ε-TaN(10-11), N termination, with O in a subsurface interstitial site, the most weakly bound atom of an adsorbed layer of 4.8 O atoms/nm² (4 per cell), with the others left on the surface, most stable site up to 2.15 Å deep | rev-vdW-DF2 (remark: metastable, as a structure with another adatom moved lies lower) | height of O above the clean surface's top atoms -2.69 Å | distance from O to the nearest Ta 2.00 Å | distance from O to the nearest N 2.36 Å | distance from O to the nearest other O of the layer 4.36 Å | Bader charge of O -1.17 e
subsurface interstitial O under the Pd(111) surface, the most weakly bound atom of an adsorbed layer of 15.1 O atoms/nm² (9 per cell), with the others left on the surface, most stable site up to 2.15 Å deep | rev-vdW-DF2 (remark: a host atom moved far off its site; metastable, as a structure with a displaced host atom lies over 1 eV lower) | height of O above the clean surface's top atoms -0.51 Å | distance from O to the nearest Pd 1.93 Å | distance from O to the nearest other O of the layer 2.65 Å | Bader charge of O -0.73 e
interstitial oxygen impurity just beneath the (10-10) face of ruthenium, the most weakly bound atom of an adsorbed layer of 4.3 O atoms/nm² (3 per cell), with the others left on the surface, most stable site up to 2.15 Å deep | rev-vdW-DF2 | height of O above the clean surface's top atoms -0.63 Å | distance from O to the nearest Ru 1.96 Å | distance from O to the nearest other O of the layer 2.42 Å | Bader charge of O -0.89 e
adsorbed O atom on CoSi(100) with mixed Co–Si termination, the most weakly bound atom of an adsorbed layer of 5.1 O atoms/nm² (4 per cell), with the others left on the surface, most stable site | rev-vdW-DF2 | height of O above the clean surface's top atoms 0.92 Å | distance from O to the nearest Si 1.65 Å | distance from O to the nearest Co 1.89 Å | distance from O to the nearest other O of the layer 2.75 Å | Bader charge of O -1.26 e